the first transition state in the aqueous cleavage of the B-O bond of BF2-OSi(OH)3 (a cluster model of borosilicate glass) by HF with H3PO4, 3 further explicit waters, etchant at 1 mol/L, its parts already together, associative path; at this point: B-F forms and 2 H transfers by ωB97M-V/SMD//B3LYP-D4 -> Wiberg bond index of the B–O bond to the leaving group 0.98, IAO net charge q(B) of the central atom 1.10 e, IAO atomic charge on the departing O atom -0.88 e, B-F Wiberg bond order (forming bond) 0.21
interstitial B in the subsurface region of the Si/Ti-terminated C54 TiSi<sub>2</sub>(131) surface, lattice constants a < b < c, 1.4 B per nm², energetically preferred site at 2.15–4.3 Å depth by r2SCAN+rVV10 on rescaled rev-vdW-DF2 geometries (remark: the same calculation in rev-vdW-DF2 missed its lab check on pure metals) -> E<sub>abs</sub>(B) vs. BH<sub>3</sub>(g) − 3/2 H<sub>2</sub>(g) (exothermic if < 0) -0.50 eV, energy relative to adsorbed B 0.31 eV
a-Ni<sub>60</sub>Al<sub>15</sub>O<sub>25</sub>, melt-quenched, moments started parallel, atoms fixed, no phonons by PBEsol + Kubo-Greenwood (remark: this method missed its lab check on glasses; its elements have begun to separate, so it may depend on the cell's size; a learned potential made the glass) -> residual resistivity of one spin channel alone, spin parallel to the starting moments 450 μΩ·cm, residual resistivity of the spin channel antiparallel to the starting moments 310 μΩ·cm
hexagonal tantalum nitride (TaN) in P-6m2, Sn substituting for Ta (Sn<sub>Ta</sub>), element-rich limits at μ<sub>i</sub> = μ<sub>i</sub>(pure element) or where a vacancy formation energy reaches zero, other compounds neglected by PBEsol on r2SCAN geometries (remark: not checked against measurements) -> solution energy of Sn under Ta-rich conditions, relative to bulk Sn 5.12 eV, solution energy of Sn under N-rich conditions, relative to bulk Sn 2.45 eV
a-In–Ga–Zn–O with cation ratio In:Ga:Zn = 4:1:1, In atom (bonded to 6 O at 2.08 to 2.45 Å), quenched structure 7, no defects by r²SCAN (remark: such values missed their lab check, which had only other elements; a learned potential made the glass) -> C_Q(¹¹⁵In) -212 MHz, η<sub>Q</sub> 0.28
MgO(111) covered with bridging OH at 13.1 per square nanometre, band of the symmetric C-H stretch of CH3 bonded to N (one mode per cell) at the reacting site after the step O-H* + Hf(NMe2)4 → O-Hf(NMe2)3* + HNMe2, A<sub>cell</sub> = 0.9 nm² by PBEsol (remark: not checked against measurements; the product may have lower forms) -> IR intensity per cell with the field normal to the surface 44 km/mol
α-cristobalite SiO<sub>2</sub>(101) slab bearing 4.9 single silanols (≡Si-OH) per square nanometer of surface, band of the antisymmetric C-H stretch of CH2 bonded to C and O (the higher in wavenumber of 2 such; one mode per cell) at the reacting site after the step O-HfCl3* + glycol → O-HfCl2(OCH2CH2OH)* + HCl (earlier: HfCl4 binds at O-H and loses Cl as HCl), A<sub>cell</sub> = 1.6 nm² by rev-vdW-DF2 (remark: the product may have lower forms) -> average interatomic distance in the bonds that stretch 1.102 angstrom
monoclinic ZrO2 in P21/c, Cl on O's site next to Sc on Zr's site, charge -1, spin 1/2, on the O site with 3 Zr at a mean 2.09 Å, about C1 symmetry, nucleus: Zr with 7 O at 2.05 to 2.30 Å, 5.6 Å from the atom with the most spin by PBEsol on HSE06 geometries (remark: hardly checked against measurements for such a metal; the orbital term is left out, and may be large; the isotropic part lacks core polarization) -> b(⁹¹Zr) (axial hf coupling, A∥ = a + 2b) 0.49 MHz